Calculated properties

According to r2SCAN meta-GGA, the (110) face of zinc blende GaAs (12.1 Å film) has an E_vac − E_VBM of 5.2 eV. Measurements on it find an ionisation energy of 5.4 eV (single crystal, (110) face, cleaved surface, photoelectric yield spectra).

According to PBE+D3(BJ), W₂V₂S₇Se in Pm has a unit cell dimension a of 5.488 Å, a unit-cell parameter b of 3.165 Å, a unit-cell edge length c of 11.93 Å and a cell angle beta (conventional cell) of 90.28 degrees.